| Formula | Case | Method | Remark | Armchair-direction polar displacement of the metals at reaction coordinate s = 5.11 Å [angstrom] |
|---|---|---|---|---|
| an SnS-type monolayer of Ge2STe (Ge and S above, Ge and Te below) | uniform polarization reversal at fixed lattice, s is the path length over all atoms | r2SCAN+rVV10 | not checked against measurements | -0.53 |